Calculated properties

PBEsol on r2SCAN geometries run on hafnium diboride (HfB₂) [P6/mmm], rhenium diffusing interstitially (remark: not checked against measurements; may not be converged with the cell's size) finished: dissolution energy of Re at the rate-limiting saddle point (reference: bulk rhenium) = 14.98 eV
r²SCAN run on columbium (Nb) [Im-3m], silver diffusing interstitially (remark: not checked against measurements) finished: dissolution energy of Ag at the rate-limiting saddle point (reference: bulk silver) = 4.29 eV
RPBE on r2SCAN geometries run on zirconium boride (ZrB₂) [P6/mmm], gold diffusing interstitially (remark: not checked against measurements; may not be converged with the cell's size; a lower path may be missing) finished: dissolution energy of Au at the rate-limiting saddle point (reference: bulk gold) = 13.36 eV
r²SCAN run on tantalum(III) nitride (TaN) [P-62m], tungsten diffusing interstitially (remark: not checked against measurements; may not be converged with the cell's size) finished: dissolution energy of W at the rate-limiting saddle point (reference: bulk tungsten) = 12.69 eV
RPBE on r2SCAN geometries run on MoSi2 [I4/mmm], Co migration by the interstitial mechanism (remark: not checked against measurements; may not be converged with the cell's size) finished: dissolution energy of Co at the rate-limiting saddle point (reference: bulk cobalt) = 5.32 eV